When one impact of a neutral 14 eV Ar atom on graphite (0001) substrate (θ_i = 45° from the normal, impact parameters b_1 = 1.47 Å and b_2 = 0.92 Å (both top-layer C), T_s = 0 K, depth = 0 at the topmost host atom, negative above) is calculated with r2SCAN molecular dynamics (remark: one trajectory, not a mean), the potential energy change ΔV at 58.3 fs along the trajectory is 4.96 eV, the potential energy change ΔV at 70.5 fs along the trajectory is 4.25 eV, the potential energy change ΔV at 82.5 fs along the trajectory is 4.42 eV, the potential energy change ΔV at 94.5 fs along the trajectory is 3.84 eV, the potential energy change ΔV at 106.4 fs along the trajectory is 4.27 eV and the potential energy change ΔV at 147.2 fs along the trajectory is 3.59 eV. We ran PBE0-D3(BJ)/SMD//B3LYP-D4 on the aqueous cleavage of the Si-N bond of Si(NH2)2F-NHSiH3 (a cluster model of silicon nitride) by acid hydrolysis with H3O⁺ (4 further explicit waters, etchant at 1 mol/L, associative path) (remark: this method missed its lab check; the change with temperature is unreliable; probably overstates the barrier, as another protonated group would leave first; ωB97M-V's Si-N barriers are far below those from measured etch rates) and found that its common logarithm of the transition-state theory (TST) rate per bond per second in 1 molar etchant at 80 °C is 8.5 and its common logarithm of the transition-state theory (TST) rate per bond per second in 1 molar etchant at 160 °C is 8.1. When the gas-phase dissociative ionization e⁻ + SiH2I → SiHI⁺ + H + 2 e⁻ is calculated with r2SCAN-D4//ωB97X-D3(BJ) (remark: not checked against measurements), the thermochemical threshold at 0 K is 11.26 eV. When the reaction cyclo[CCHCHCHCHCH]* → cyclo[CCCHCHCHCH]* + H* on Si-terminated TiSi(210) (axes b < c < a) is calculated with RPBE//rev-vdW-DF2, the reaction barrier measured from the adsorbed reactant is 0.95 eV.